Computed values

AlInMgSe<sub>4</sub> (space group #82), +1% biaxial strain in the (110) plane
functional: r2SCAN
volume: 27.8 Å^3/atom

RhSn (space group P63/mmc)
functional: optB88-vdW
remark: without LO-TO splitting
highest Γ-point phonon frequency: 193 cm⁻¹

Al<sub>2</sub>InScN<sub>4</sub> (space group #8)
functional: mBJ
calculated smallest valence-to-conduction band gap at the same k-point: 3.009 eV

Hg<sub>2</sub>GeSiAs<sub>4</sub> (space group #82), +2% uniaxial strain along [001]
functional: PBEsol+D3
E<sub>strain</sub>: 1.374 meV/atom
uniaxial stress (tension positive): 0.971 GPa

CuNi4Zn5 (space group P4/mmm)
functional: HISS
calculated band gap: 0.00 eV

AlIrMnTa (space group #216)
functional: PBEsol
volume: 13.9 Å^3/atom

Nb<sub>2</sub>MnO<sub>6</sub> (space group #12)
functional: r²SCAN+rVV10
directionally averaged hole effective mass (harmonic mean): 1.189 mₑ
maximum local spin moment: 4.287 μ_B

TiNbSiGe<sub>3</sub> (space group #5)
functional: PBEsol
average DOS within approximately ±0.2 eV of the Fermi level: 0.323 states/eV per atom
polycrystalline shear modulus in the Voigt-Reuss-Hill approximation: 108.0 GPa
Hill-averaged Young's modulus: 260.5 GPa
direction-averaged Drude plasma frequency: 4.186 eV
⟨ρλ⟩ (orientational average): 19.34 10⁻¹⁶ Ω m²
Poisson's ratio from the Hill-averaged bulk and shear moduli: 0.206

BeBa<sub>3</sub>N<sub>2</sub>Se (space group #123)
functional: HSE06
calculated density: 4.911 g/cm³
mean nearest-neighbour (NN) spacing: 2.404 angstrom
lattice parameter a: 4.290 angstrom
lattice parameter c: 9.700 angstrom
average nearest-neighbor distance at the 6-coordinate Se site: 3.059 angstrom

Ni<sub>5</sub>Ag (space group #65)
functional: r2SCAN
average DOS within approximately ±0.4 eV of the Fermi level: 1.160 states/eV per atom
spin polarization ratio near the Fermi energy: -74.63 %
maximum local spin moment: 0.787 μ_B

Zn<sub>2</sub>HgCdSe<sub>4</sub> (space group #82)
functional: r²SCAN+SOC
formation energy per atom: -0.68 eV/atom

AlLaLi<sub>2</sub>O<sub>4</sub> (space group #121)
functional: HSEsol
remark: without LO-TO splitting
highest Γ-point phonon frequency: 709 cm⁻¹

Zn<sub>2</sub>Cd<sub>4</sub>SeS<sub>3</sub>Te<sub>2</sub> (space group #5)
functional: PBEsol
formation energy per atom: -0.54 eV/atom

RhLaGe (space group #187), on the lattice of LaNiGe
functional: r2SCAN
average DOS within approximately ±0.2 eV of the Fermi level: 0.836 states/eV per atom
mean Fermi speed: 3.618 10⁵ m/s
direction-averaged Drude plasma frequency: 4.431 eV
basal-plane Drude plasma energy ħω_p: 4.885 eV
Drude plasma energy ħω_p along the c axis: 3.342 eV
⟨ρλ⟩ (orientational average): 12.72 10⁻¹⁶ Ω m²

Ga<sub>5</sub>PSb<sub>4</sub> (space group #160)
functional: HSE06
remark: doubtful: it includes the strain energy of another functional's geometry
formation energy per atom: -0.25 eV/atom

CaClI (space group #12), +3% uniaxial strain along [001], other dimensions held
functional: SCAN
calculated band gap: 4.65 eV

2H-WS2 (space group P63/mmc), +2.25% shear strain between [0001] and [1-100]
functional: rVV10
E<sub>strain</sub>: 0.419 meV/atom
shear stress: 0.311 GPa

Ag2Cu (space group I4/mcm)
functional: EAM (force field)
volume: 16.0 Å^3/atom

Y<sub>2</sub>H<sub>2</sub>SeS<sub>3</sub> (space group #6)
functional: vdW-DF3-opt1
volume: 21.3 Å^3/atom

CuAgBa<sub>2</sub>Te<sub>2</sub>F<sub>2</sub> (space group #115), at 1 GPa
functional: SevenNet-l3i5 (machine-learned potential)
volume: 24.1 Å^3/atom

Lu<sub>2</sub>MgGeO<sub>6</sub> (space group #148)
functional: AM05
calculated band gap: 4.51 eV

HgAg<sub>2</sub>SiS<sub>3</sub>Te (space group #8)
functional: PBEsol
formation energy per atom: -0.27 eV/atom

RuLu<sub>2</sub>Ca (space group #123), on the lattice of CaY2Ru
functional: r2SCAN
electrical resistivity at 300 K: 10.0 μΩ·cm

Ba<sub>4</sub>Ge<sub>3</sub>O<sub>10</sub> (space group #139)
functional: optPBE-vdW
volume: 13.7 Å^3/atom

ZnAu<sub>2</sub>Cl<sub>4</sub> (space group #121)
functional: HSE06
calculated band gap: 2.37 eV

SiO<sub>2</sub> (space group #5), -2.4% biaxial strain in the (010) plane
functional: r2SCAN
E<sub>strain</sub>: 4.366 meV/atom
mean biaxial stress (tension positive): -1.925 GPa

CaCs<sub>2</sub>I<sub>4</sub> (space group #139), +0.8% biaxial strain in the (001) plane
functional: PBEsol
calculated smallest valence-to-conduction band gap at the same k-point: 3.739 eV

GaIn<sub>2</sub>ScN<sub>4</sub> (space group #12), +1.5% biaxial strain in the (010) plane
functional: DD-RSH-CAM
calculated band gap: 1.76 eV

Pb<sub>3</sub>SrS<sub>4</sub> (space group #166), -1% uniaxial strain along [1-100]
functional: PBEsol
E<sub>strain</sub>: 0.516 meV/atom
uniaxial stress (tension positive): -0.631 GPa

Ga<sub>2</sub>ZnS<sub>4</sub> (space group #12)
functional: r²SCAN+rVV10
formation energy per atom: -0.88 eV/atom

Al<sub>8</sub>P<sub>4</sub>As<sub>3</sub>Sb (space group #156), -2.25% uniaxial strain along [11-20]
functional: r²SCAN+SOC
volume: 22.1 Å^3/atom

TiZrCl<sub>6</sub> (space group #225)
functional: SOGGA
remark: not the ground state
average DOS within approximately ±0.4 eV of the Fermi level: 0.478 states/eV per atom
spin polarization ratio near the Fermi energy: 61.23 %
maximum local spin moment: 1.287 μ_B